1. Sr$_{2}$ZnNAs [P2$_{1}$/m], (100) surface plane, 19.5 Å thick film: PET-OMAD-S (machine-learned potential) surface energy per unit area 0.55 J m-2
2. La$_{2}$Ag$_{2}$SiSn [P3m1], (11-20) surface plane, 7.0 Å thick film: PBEsol surface energy per unit area 1.18 J m-2
3. NbNi2Al5 [I4/mmm], (100) surface, 5.9 Å film: r2SCAN surface energy per unit area 1.90 J m-2
4. SrMg$_{2}$Au$_{4}$Al [R-3m], (10-10) surface plane, 3.9 Å thick film: HSE06 (remark: doubtful: it includes the strain energy of another functional's geometry) surface energy per unit area 0.84 J m-2
5. Zr$_{3}$FeCu [C2/m], (100) surface plane, 11.8 Å thick film: r2SCAN surface energy per unit area 1.78 J m-2
6. Sc$_{3}$In$_{2}$Te$_{6}$ [C2/m], (110) surface plane, 11.9 Å thick film: r²SCAN+rVV10+SOC (remark: doubtful: it includes the strain energy of another functional's geometry) surface energy per unit area 0.49 J m-2
7. PtBi$_{2}$Se [R-3m], (11-20) surface plane, 4.0 Å thick film: HISS (remark: doubtful: it includes the strain energy of another functional's geometry) surface energy per unit area 0.25 J m-2
8. Sc$_{2}$Hf$_{3}$N$_{4}$ [P-3m1], (10-10) surface plane, 11.0 Å thick film: SG4 (remark: doubtful: it includes the strain energy of another functional's geometry) surface energy per unit area 2.91 J m-2
9. Ba$_{2}$TiS$_{3}$Se [Immm], (010) surface plane, 7.3 Å thick film: r2SCAN surface energy per unit area 0.51 J m-2
10. RuIr [I4$_{1}$/amd], (110) surface plane, 9.4 Å thick film: MS-PBEl (remark: doubtful: it includes the strain energy of another functional's geometry) surface energy per unit area 3.35 J m-2
11. Nb$_{2}$CN [Cmc2$_{1}$], (110) surface plane, 4.1 Å thick film: LDA (remark: doubtful: it includes the strain energy of another functional's geometry) surface energy per unit area 2.87 J m-2
12. Na$_{2}$SrCoO$_{4}$ [I-4], (100) surface plane, 8.5 Å thick film: HSE06 surface energy per unit area 0.76 J m-2
13. Ni$_{3}$Fe [P4/mmm], (110) surface plane, 3.5 Å thick film: HSE06 (remark: doubtful: it includes the strain energy of another functional's geometry) surface energy per unit area 1.66 J m-2
14. InB$_{3}$N$_{4}$ [P3m1], (11-20) surface plane, 6.9 Å thick film: r²SCAN+SOC (remark: doubtful: it includes the strain energy of another functional's geometry) surface energy per unit area -0.82 J m-2
15. HfTi$_{5}$Ga$_{6}$ [Immm], (001) surface plane, 11.9 Å thick film: r2SCAN surface energy per unit area 1.60 J m-2
16. RhCoPt$_{2}$ [R-3m], (11-20) surface plane, 5.4 Å thick film: PBEsol surface energy per unit area 2.49 J m-2
17. Ti$_{3}$Pd$_{7}$ [C2/m], (100) surface plane, 13.7 Å thick film: r2SCAN surface energy per unit area 1.98 J m-2
18. Ni$_{8}$Al [I4/mmm], (001) surface plane, 5.2 Å thick film: HISS (remark: doubtful: it includes the strain energy of another functional's geometry) surface energy per unit area 1.29 J m-2
19. Ba$_{5}$Sr$_{2}$ [R-3m], (11-20) surface plane, 3.4 Å thick film: r²SCAN+D4 surface energy per unit area 0.40 J m-2
20. FeCo$_{4}$Ni$_{2}$ [R3m], (11-20) surface plane, 3.7 Å thick film: MACE-MPA-0 (machine-learned potential) surface energy per unit area 2.44 J m-2
21. Hf6In2S [Fm-3m], (111) surface, 5.3 Å film: PET-OMAD-S+D3(BJ) (machine-learned potential) surface energy per unit area 2.26 J m-2
22. Sc5ZrRu6 [Immm], (001) surface, 6.7 Å film: PBEsol surface energy per unit area 2.17 J m-2
23. NaBH$_{3}$ [P-1], (110) surface plane, 11.2 Å thick film: PET-OMAD-S (machine-learned potential) surface energy per unit area 0.18 J m-2
24. CoPd$_{2}$Al$_{3}$ [P4/mmm], (110) surface plane, 6.2 Å thick film: PET-OMat-S (machine-learned potential) surface energy per unit area 1.43 J m-2
25. Mg$_{2}$SnSiAs$_{4}$ [I-4], (100) surface plane, 9.0 Å thick film: PBEsol surface energy per unit area 0.80 J m-2
26. Ni$_{2}$CuAl$_{5}$ [R3m], (11-20) surface plane, 4.2 Å thick film: HSE03 (remark: doubtful: it includes the strain energy of another functional's geometry) surface energy per unit area 1.38 J m-2
27. Sc$_{2}$HfNiCu$_{2}$Al$_{3}$ [Amm2], (010) surface plane, 12.0 Å thick film: mBEEF (remark: doubtful: it includes the strain energy of another functional's geometry) surface energy per unit area 1.72 J m-2
28. Ca$_{2}$Mg$_{2}$Cu [R-3m], (11-20) surface plane, 10.4 Å thick film: HSE06 (remark: doubtful: it includes the strain energy of another functional's geometry) surface energy per unit area 0.67 J m-2
29. Mg$_{4}$IrCu$_{2}$ [R-3m], (0001) surface plane, 21.1 Å thick film: HSE06 (remark: doubtful: it includes the strain energy of another functional's geometry) surface energy per unit area 0.84 J m-2
30. Ni$_{2}$Si [Pmmn], (010) surface plane, 5.6 Å thick film: MACE-MPA-0 (machine-learned potential) surface energy per unit area 2.15 J m-2
31. HfTiMoCo [F-43m], (110) surface plane, 4.4 Å thick film: HSEsol (remark: doubtful: it includes the strain energy of another functional's geometry) surface energy per unit area 2.54 J m-2
32. InGa4Sb5 [Imm2], (010) surface, 10.9 Å film: PET-OMAD-S (machine-learned potential) surface energy per unit area 0.51 J m-2